{"formula": "Zn5Ga2S8", "sg": "I-4m2", "xc": "r2SCAN meta-GGA", "hole effective mass m_h* harmonically averaged over directions [mₑ]": 0.541}
{"formula": "cubic HfZn3", "sg": "Pm-3m", "xc": "DFT (PBEsol)", "C44 [GPa]": 82.97, "ν (Hill average)": 0.312, "polycrystalline longitudinal elastic wave velocity v_l [km/s]": 4.301, "isotropic aggregate V_S [km/s]": 2.248, "θ_D^el [K]": 299.5}
{"formula": "CuAu-I-type IrMn", "xc": "r2SCAN meta-GGA", "N(E) within ~0.4 eV of E_F [states/eV per atom]": 1.111, "max. atomic spin moment m_s [μB]": 3.437}
{"formula": "monoclinic Rb2KPdCl4F2", "sg": "C2/m", "xc": "DFT (PBEsol)", "N(E) within ~0.4 eV of E_F [states/eV per atom]": 0.311, "frequency of the highest optical mode at Γ in the computed cell [cm^-1]": 492.9}
{"formula": "trigonal MgCd3Hg2S6", "sg": "P3m1", "xc": "PET-OMAD-S (machine-learned potential)", "remark": "without LO-TO splitting", "highest-frequency Γ mode without LO–TO splitting [cm^-1]": 355}
{"formula": "orthorhombic NbWCN", "sg": "Amm2", "xc": "DFT (PBEsol)", "V/N [Å3/atom]": 10}
{"formula": "triclinic GaB4As3PSb", "sg": "P1", "xc": "SevenNet-l3i5 (machine-learned potential)", "V/N [Å3/atom]": 16}
{"formula": "tetragonal Ca2Y6Ga3Si", "sg": "I4mm", "xc": "SevenNet-l3i5 (machine-learned potential)", "remark": "doubtful: it relaxed to a cell whose proportions differ from the given one's by over 8%", "minimum optical phonon frequency ω_min at the Γ point (imaginary modes negative) [cm^-1]": 50.99}